Within r2SCAN, Si31O60(PO4) (C2) is found to have a heat of formation of -2.95 eV per atom.
Within r2SCAN, Cu$_{2}$CdSiSeS$_{3}$ (Cm) is found to have a heat of formation of -0.59 eV per atom.
Within optB86b-vdW, As2Te2S (R-3m) is found to have a heat of formation of -0.07 eV per atom.
HfZrO (P3m1) was studied in r2SCAN, where its heat of formation equals -1.89 eV per atom.
Within r2SCAN, double perovskite Ba₂CoMoO₆ is found to have a heat of formation of -2.51 eV per atom.
Nd$_{2}$BeSb$_{4}$ (P$\bar{4}$m2) was studied in r²SCAN+rVV10, where its heat of formation equals -0.84 eV per atom.
Within r²SCAN+rVV10, CsSb$_{2}$S$_{4}$ (P$\bar{1}$) is found to have a heat of formation of -0.65 eV per atom.
BaW$_{31}$ (Fm$\bar{3}$m) was studied in PBEsol, where its heat of formation equals 0.20 eV per atom.
Within r²SCAN+rVV10, Na2BaSi4 (Ima2) is found to have a heat of formation of -0.24 eV per atom.
Within r²SCAN+rVV10, Nd$_{5}$Tl$_{2}$Te$_{2}$ (Cmce) is found to have a heat of formation of -1.04 eV per atom.
Co$_{2}$PdNb$_{4}$S$_{12}$ (C2/m) was studied in r²SCAN+rVV10, where its heat of formation equals -0.97 eV per atom.
Within r²SCAN+rVV10, Zr$_{3}$Cd (Pm$\bar{3}$m) (nonmagnetic calculation) is found to have a heat of formation of -0.09 eV per atom.
When HfSiO4 (I41/amd) is measured, the formation enthalpy is -2050.6 kJ/mol (hafnon (zircon structure), 298 K, drop solution calorimetry). Within r²SCAN0, zircon-type hafnium silicate is found to have a heat of formation of -3.53 eV per atom.
Within r2SCAN, NaHg2O2I (P6222) is found to have a heat of formation of -0.82 eV per atom.
Mg$_{4}$Ta$_{6}$O$_{19}$ (I23) was studied in r²SCAN+rVV10, where its heat of formation equals -2.97 eV per atom.
La$_{23}$HfAl$_{72}$ (P$\bar{6}$m2) was studied in r2SCAN, where its heat of formation equals -0.47 eV per atom.
Zn7BeFe4(PO4)8 (P1) was studied in r²SCAN+U, where its heat of formation equals -2.24 eV per atom.
Within r²SCANh, LiAg7Rh8S16 (Cm) is found to have a heat of formation of -0.58 eV per atom.
Within r2SCAN, AuHf7O16 (P1) is found to have a heat of formation of -3.25 eV per atom.
BaGa$_{2}$Te$_{2}$Se$_{2}$ (Cccm) was studied in r²SCAN+rVV10, where its heat of formation equals -1.08 eV per atom.
Within HSE06, Mg$_{2}$In$_{2}$Te$_{5}$ (P$\bar{3}$m1) is found to have a heat of formation of -0.69 eV per atom.
Ti$_{3}$As$_{4}$O$_{12}$ (Ccc2) was studied in HSE06, where its heat of formation equals -2.05 eV per atom.
Within r2SCAN, Sc$_{2}$Ti$_{2}$N$_{3}$ (R$\bar{3}$m) is found to have a heat of formation of -1.82 eV per atom.
Within r2SCAN, CuGePS (R3m) is found to have a heat of formation of -0.29 eV per atom.